Computed values

compound & symmetry & system & theory & energy relative to the unstrained cell [meV/atom] & mean in-plane stress, positive in tension [GPa] \\
\hline
L12 GeMn$_3$ & #221 & ε$_{biax}$ = +0.8% in the (111) plane & PET-OMat-S (machine-learned potential) & 1.764 & 2.868 \\